rev-vdW-DF2//r²SCAN+rVV10 predicts that the etch step (*Ge)GeBr3 → *GeBr + GeBr2(g) (GeBr2 leaving) on Ge(111), with one H on each top Ge atom (1.25 nm² cell) (remark: r2SCAN+rVV10 missed its lab check on barriers) has an energy barrier of 0.81 eV and an overall activation barrier including desorption (largest uphill energy difference from any state to a later one) of 0.82 eV.
RPBE//r²SCAN+rVV10 predicts that the etch step SF6(g) → 2 F (each on 1 Si) + SF4 (on 1 Ge), where the SF4 is held only through its F, with no bond from its S to the surface (SF6 breaking its S-F bond) on Si0.5Ge0.5(100)-p(2×2) buckled-dimer surface, no adsorbates (1.22 nm² supercell) (remark: not checked against measurements; one random arrangement of the alloy) has an activation energy Ea with respect to the adsorbed reactant state of 0.33 eV, a ΔE‡ measured from the separated reactants of 0.49 eV, a reverse barrier of 4.69 eV and an overall reaction barrier, taken as the greatest climb from any state to one after it of 0.49 eV.
RPBE//r²SCAN+rVV10 predicts that the ligand transfer F* + SiBr4 → Br* + SiFBr3, which hands Br to a top In atom (originally bonded to 3 O and 3 F) on F-covered bixbyite In2O3(111) with 3.4 F atoms per nm² (surface unit cell of 1.78 nm²) (remark: r2SCAN+rVV10 missed its lab check on barriers; a higher saddle may lie on the way; a lower path may exist; the barrier may be largely the molecule's release from another site; the reagent may bind far more strongly at the surface's O) has an energy barrier from the adsorbed state of 1.08 eV and a maximum energy climb along the path through desorption, from any state to a later one of 1.66 eV.
rev-vdW-DF2//r²SCAN+rVV10 gives the etch step (*N)2(*NH)SiCl + HF(g) + H2O(g) → (*N)2SiClF···*NH2 + H2O(g) (HF adding across the Si-N back bond (to *NH), with H2O as the proton's relay) on NH2/NH-terminated β-Si3N4(0001) (6.0 NH2/nm², 6.0 NH/nm²) (1.50 nm² supercell) (remark: r2SCAN+rVV10 missed its lab check on barriers) an activation energy Ea with respect to the adsorbed reactant state of 1.61 eV, a ΔE‡ measured from the separated reactants of 0.28 eV and a reverse activation energy from an intermediate of 0.97 eV.
HSE06-D3(BJ)//r²SCAN+rVV10 predicts that the reaction O-H* + O-SiH3* → (O)2SiH2* + H2 (later ligand exchange; following O-H* + SiH3(NiPr2) → O-SiH3* + HNiPr2; the grafted Si is bonded to one O of the surface) on OH-functionalized Si(100)-(2×1) with one OH/H pair on each dimer, identically oriented throughout the row (1.18 nm² surface cell) (remark: r2SCAN+rVV10 missed its lab check on barriers; may be largely strain) has an activation energy of 1.67 eV and a reverse activation barrier Ea,r with respect to the adsorbed products of 2.21 eV.
rev-vdW-DF2//r²SCAN+rVV10 gives the reaction SiH2(g) + H* → SiH3* (insertion in a surface bond) at a surface N atom on InN (000-1) face covered with adsorbed hydrogen (H-covered to 0.75 monolayer, 1.30 nm² periodic surface cell) (remark: not checked against measurements; a higher saddle may lie on the way; a lower path may exist) an energy barrier measured from the adsorbed state of 3.48 eV and a reverse barrier of 2.99 eV.
HSE06-D3(BJ)//r²SCAN+rVV10 predicts that the reaction O-BCl2* + H2O → O-BCl(OH)* + HCl (co-reactant's ligand exchange; following O-H* + BCl3 → O-BCl2* + HCl; the grafted B is bonded to one O of the surface) on (0001) surface of α-Al2O3, hydroxylated with 15.3 bridging OH per nm² (1.37 nm² surface cell) (remark: r2SCAN+rVV10 missed its lab check on barriers; a lower path may exist) has a reaction barrier with respect to the adsorbed initial state of 0.47 eV, an E(TS) − E(separated reactants) of -0.19 eV, a reverse activation barrier Ea,r with respect to the adsorbed products of 0.84 eV and a largest energy rise from any state to any later state along the reaction coordinate, including product desorption of 0.47 eV.
RPBE//r²SCAN+rVV10 predicts that the reaction NH2(g) + H* → NH3(g) (abstraction by a radical) at a surface N atom on GaN (000-1) face covered with adsorbed hydrogen (H-covered to 0.75 monolayer, 1.05 nm² periodic surface cell) (remark: r2SCAN+rVV10 missed its lab check on barriers) has an energy barrier measured from the adsorbed state of 0.30 eV, an apparent barrier referenced to separated reactants of 0.13 eV, an Eb,rev referenced to the adsorbed products of 0.48 eV and an overall barrier height, largest energy difference between any state and a later, higher one, counting desorption of 0.30 eV.
r²SCAN on r²SCAN+rVV10 geometries gives the reaction Si-O + NH3 → Si-NH2 + H-O of one molecule with one Si-O bond in Y2Si2O7 (amorphous) (at one typical 1.64 Å bond of the attacked SiO4 unit, leaving O shared by 2 Si and 1 Y, its other bonds at 101° and 121° to this one) (remark: barely checked against measurements; a learned potential made the glass; other bonds change too; probably about 0.2 eV too low, to judge by coupled cluster on molecules; the search is unsure in glasses with a metal; the highest of 2 saddles) an Ea (from the molecule's lowest state next to the bond) of 0.21 eV.
RPBE//r²SCAN+rVV10 predicts that the reaction C2H5* + H* → C2H6(g) (recombinative desorption) at two top atoms that face each other across a trough (Al-C2H5 and Sb-H) on AlSb (110) surface, otherwise clean (surface cell area 1.61 nm²) (remark: r2SCAN+rVV10 missed its lab check on barriers) has an activation barrier of 0.99 eV and an Eb,rev referenced to the adsorbed products of 1.87 eV.
ωB97M-V//r²SCAN+rVV10 gives the ligand transfer O* + WOF4 → O-WOF3* + F*, which hands F to a top Si atom (originally bonded to 4 O) on amorphous SiO2 with 1.4 free OH per nm² (1.45 nm² cell) (remark: not checked against measurements; a higher saddle may lie on the way; one patch of a glass that a learned potential made; the site is in a strained three-membered ring; the surface is metastable, as it has a lower form) an energy barrier from the adsorbed state of 0.92 eV, an energy of the TS referenced to the separated reactants of -0.19 eV, a reverse barrier of 1.86 eV and an overall activation barrier (maximum energy increase from any state to a subsequent one) of 0.92 eV.
rev-vdW-DF2//r²SCAN+rVV10 predicts that the reaction SiH3CH3(g) → SiH2CH3* + H* (dissociative adsorption; SiH2CH3 goes to the Ge atom and H to the Sn atom) at the two atoms of one dimer (bare Ge and bare Sn) on hydrogen-passivated (2×1) reconstruction of the germanium (001) surface, outside the reaction site (surface cell area 2.56 nm²) (remark: r2SCAN+rVV10 missed its lab check on barriers) has an energy barrier measured from the adsorbed state of 1.08 eV, an apparent barrier referenced to separated reactants of 0.65 eV, a reverse barrier of 1.66 eV and an effective energy barrier (largest climb from any state to any later state on the path) of 1.08 eV.
r²SCAN+rVV10 gives the ligand transfer F* + BFCl2 → Cl* + BF2Cl, which hands Cl to a top Zn atom (originally bonded to 4 F and 1 O) on F-terminated wurtzite ZnO(10-10) with 11.9 F/nm² (surface unit cell of 1.34 nm²) (remark: this method missed its lab check on barriers; a barrierless path may exist; the surface is metastable, as it has a lower form) an energy barrier from the adsorbed state of 0.09 eV, an energy of the TS referenced to the separated reactants of -1.09 eV, a reverse barrier height referenced to the adsorbed products of 1.17 eV and a maximum energy climb along the path through desorption, from any state to a later one of 1.08 eV.
HSE06-D3(BJ)//r²SCAN+rVV10 predicts that the ligand transfer F* + HBr → Br* + HF, which hands Br to a top Hf atom (originally bonded to 6 F) on a-HfF4 (surface unit cell of 1.39 nm²) (remark: r2SCAN+rVV10 missed its lab check on barriers; one site of one small amorphous model) has an energy barrier from the adsorbed state of 0.42 eV, an energy of the TS referenced to the separated reactants of -0.06 eV, a reverse barrier height referenced to the adsorbed products of 0.31 eV and a maximum energy climb along the path through desorption, from any state to a later one of 0.53 eV.
r²SCAN+rVV10 gives the reaction N2H4 → NHNH2* + H* (dissociative adsorption) on adsorbate-free Cu(110) (surface cell area 1.08 nm²) (remark: this method missed its lab check on barriers) an energy barrier measured from the adsorbed state of 1.10 eV, an apparent barrier referenced to separated reactants of -0.40 eV and a reverse barrier of 0.62 eV.
PBE0-D3(BJ) on r²SCAN+rVV10 geometries predicts that the reaction La-O + H2 → La-H + H-O of one molecule with one La-O bond in amorphous La2Si2O7 (at one 2.36 Å bond picked for a low transition state and for a low product, with the attacked La bonded to 7 O, and the leaving O to 3 La at angles of 109° and 110° to the bond) (remark: barely checked against measurements; a learned potential made the glass; probably about 0.2 eV too low, to judge by coupled cluster on molecules; the search is unsure in glasses with a metal; includes the molecule's move from another atom, where it may react more easily; the attacked bond doesn't fully break) has an Ea (from the molecule's lowest state next to the bond) of 0.35 eV.